Calculated properties

[r²SCAN] Si dangling bond back-bonded to two Si atoms and one O atom near the interface of a Si(001)/SiO2/Al-doped HfO2 stack, 0.5 Å into the Si from interface 1, the upper (001) face of Si against SiO2, total charge 0, reaction: Si• + H2 → Si-H + H (remark: one path at one site in one model; the same calculation in HSE06 missed its lab check): IS energy referenced to the separated reactants, neutral dangling bond and gas-phase H2 = 0.05 eV, apparent activation energy relative to the separated neutral dangling bond and gas-phase H2 = 0.94 eV, ΔE(∞), reactants and products each at infinite separation = 1.01 eV